DFT results

With r²SCAN+rVV10, we obtain for Au substituting for Si in BaSi2 (P6/mmm) (12.5% Au) a density of states within about 0.4 eV of the Fermi level of 0.390 states/eV per atom.
With HSE06 hybrid DFT, we obtain for a Zn-for-Pt substitution in Mg$_4$IrPtAl$_2$ (P$\bar{6}$m2) (1/4 substitution) (remark: doubtful) a density of states within about 0.4 eV of the Fermi level of 0.277 states/eV per atom.
Calculations on an As-for-Co substitution in delafossite PtCoO$_2$ (1/7 substitution) with r2SCAN meta-GGA yield a density of states within about 0.4 eV of the Fermi level of 0.451 states/eV per atom.
Calculations on a neutral Y antisite on the Ga site (8-fold site) in Y$_2$Pt$_4$InGa$_3$ (P$\bar{4}$m2) (30-atom host supercell) with r2SCAN meta-GGA yield a density of states within about 0.4 eV of the Fermi level of 0.483 states/eV per atom.
Calculations on a Cu-for-Zn substitution (5-fold site) in Sr$_2$ScPt$_4$Zn$_3$ (C222) (1/9 substitution) with vdW-DF3-opt1 yield a density of states within about 0.4 eV of the Fermi level of 0.439 states/eV per atom.
Calculations on neutral interstitial La in La$_2$ScGe$_2$ (P4/mbm) (30-atom host supercell) with HSE06 hybrid DFT yield a density of states within about 0.4 eV of the Fermi level of 0.622 states/eV per atom.
Calculations on a neutral Pd antisite on the Ni site (site 6 of 7) in CoPdNi$_{10}$ (Imm2) (36-atom host supercell) with r²SCAN+rVV10 yield a density of states within about 0.4 eV of the Fermi level of 1.316 states/eV per atom, a spin polarisation near the Fermi level of -77.56 %, a net spin moment of the cell of 28.37 μB and a largest spin moment on one atom of 2.074 μB.
With GGA-PBEsol, we obtain for a neutral Ni-site vacancy in PdNiZn$_5$ (P4/mmm) (28-atom host supercell) a density of states within about 0.4 eV of the Fermi level of 0.361 states/eV per atom.
With HSE06 hybrid DFT, we obtain for a Hf-for-Cu substitution in Cu3Au-type PtCu$_3$ (1/24 substitution) a density of states within about 0.4 eV of the Fermi level of 0.199 states/eV per atom.
With mBEEF, we obtain for a N-for-C substitution in Ti$_4$In$_2$CO (P$\bar{3}$m1) (1/4 substitution) a density of states within about 0.4 eV of the Fermi level of 0.555 states/eV per atom.
Calculations on a Sc-for-Ta substitution in TiTaMoRu (F$\bar{4}$3m) (1/8 substitution) with r2SCAN meta-GGA yield a density of states within about 0.4 eV of the Fermi level of 0.737 states/eV per atom.
With HSE06 hybrid DFT, we obtain for a neutral Mo vacancy in NbWMo2Si8 (I4/mmm) (24-atom cell) a density of states within about 0.4 eV of the Fermi level of 0.223 states/eV per atom.
Calculations on WRuGe$_2$ (Fm$\bar{3}$m) with WC yield a density of states within about 0.4 eV of the Fermi level of 1.089 states/eV per atom.
Calculations on CaAu2Si2 (I4/mmm) with rev-vdW-DF2 yield a density of states within about 0.4 eV of the Fermi level of 0.298 states/eV per atom.
With HISS, we obtain for Zn substituting for Nb (site 1 of 3) in 4H-NbSe2 (P-6m2) (6.25% Zn) (remark: doubtful: the cells may differ in a second way, such as a distortion that only some of them made, so their differences needn't come from the stated change) a density of states within about 0.4 eV of the Fermi level of 0.452 states/eV per atom.
With r2SCAN meta-GGA, we obtain for Y$_4$Co$_2$NiGa (Pmm2) a density of states within about 0.4 eV of the Fermi level of 0.885 states/eV per atom and an energy of mixing from Y4Co3Ga and Y4Ni3Ga in the Pmm2 structure of 42.58 meV/atom.
Calculations on a Se-for-Sb substitution (next to 1 In and 5 Sn) in InSn$_2$Sb$_3$ (I4/mmm) (1/15 substitution) with r2SCAN meta-GGA (remark: doubtful) yield a density of states within about 0.4 eV of the Fermi level of 0.434 states/eV per atom.
With AM05, we obtain for an In-for-Ga substitution in Zr$_2$GaC (R3m) (1/7 substitution) a density of states within about 0.4 eV of the Fermi level of 0.444 states/eV per atom.
Calculations on a Mn-for-Ni substitution (next to 4 Al and 8 Ni) in Ni$_5$Al$_3$ (Cmmm) (1/20 substitution) with DFT-LDA yield a density of states within about 0.4 eV of the Fermi level of 0.523 states/eV per atom, a spin polarisation near the Fermi level of -8.57 %, a net spin moment of the cell of 3.231 μB and a largest spin moment on one atom of 2.989 μB.
Calculations on Hf$_2$Zr$_2$Zn$_2$In$_5$ (Pm) with r2SCAN meta-GGA yield a density of states within about 0.4 eV of the Fermi level of 0.378 states/eV per atom, a shear modulus (Hill average) of 58.81 GPa, a Young's modulus (Hill average) of 147.5 GPa, an energy of mixing from Zr4Zn2In5 and Hf4Zn2In5 in the P2/m structure of 0.200 meV/atom, a Poisson's ratio (Hill average) of 0.254 and a longitudinal speed of sound in a polycrystal of 4.423 km/s.
Calculations on Ba$_5$V$_5$O$_{14}$ (P$\bar{3}$m1) with BLYP yield a density of states within about 0.4 eV of the Fermi level of 0.350 states/eV per atom, a spin polarisation near the Fermi level of 50.54 % and a largest spin moment on one atom of 1.889 μB.
Calculations on La$_2$Pt$_2$SbP (P3m1) with HISS yield a density of states within about 0.4 eV of the Fermi level of 0.292 states/eV per atom.
With GGA-PBEsol, we obtain for Hf$_3$Zr$_2$TiN$_6$ (P$\bar{3}$m1) a density of states within about 0.4 eV of the Fermi level of 0.320 states/eV per atom.
With HSE06 hybrid DFT, we obtain for Se substituting for Te in Y6FeTe2 (P-62m) (1 in 6) a density of states within about 0.4 eV of the Fermi level of 0.634 states/eV per atom, a spin polarisation near the Fermi level of 13.24 %, a net spin moment of the cell of 5.363 μB and a largest spin moment on one atom of 2.945 μB.
With HSE06 hybrid DFT, we obtain for a neutral Sn antisite on the S site (next to 2 Sn and 1 V) in VSn$_3$S$_8$ (R$\bar{3}$m) (24-atom host supercell) a density of states within about 0.4 eV of the Fermi level of 0.017 states/eV per atom, a net spin moment of the cell of 4 μB and a largest spin moment on one atom of 1.826 μB.
With rVV10, we obtain for WReS$_4$ (P$\bar{1}$) a density of states within about 0.4 eV of the Fermi level of 0.320 states/eV per atom, a shear modulus (Hill average) of 30.26 GPa, a Young's modulus (Hill average) of 76.74 GPa and a Poisson's ratio (Hill average) of 0.268.
With SOGGA, we obtain for S substituting for B (9-fold site) in Ba2Pd5B4 (C2/m) (1 in 12) a density of states within about 0.4 eV of the Fermi level of 0.308 states/eV per atom.
Calculations on LaY$_5$Ni$_4$Au$_4$ (P1) with GGA-PBEsol yield a density of states within about 0.4 eV of the Fermi level of 0.686 states/eV per atom and an energy of mixing from La3Ni2Au2 and Y3Ni2Au2 in the C2/m structure of 7.593 meV/atom.
Calculations on a neutral Ni vacancy (site 2 of 3) in Ca2Ni4ZnP3 (P-4m2) (30-atom cell) with HISS yield a density of states within about 0.4 eV of the Fermi level of 0.312 states/eV per atom.
Calculations on a Na-for-Nb substitution (5-fold site) in Ba$_2$Nb$_5$O$_9$ (P4/mmm) (1/10 substitution) with GGA-PBEsol yield a density of states within about 0.4 eV of the Fermi level of 0.168 states/eV per atom.
With r²SCAN+D3(BJ)-ATM, we obtain for Ir substituting for Al in Ti2AlC MAX phase (P63/mmc) (1 in 8) a density of states within about 0.4 eV of the Fermi level of 0.493 states/eV per atom.
Calculations on Ta substituting for Zr (next to 4 S and 2 Te) in Hf2Zr2S7Te (Pm) (1 in 4) with HSE06+D3(BJ) yield a density of states within about 0.4 eV of the Fermi level of 0.217 states/eV per atom.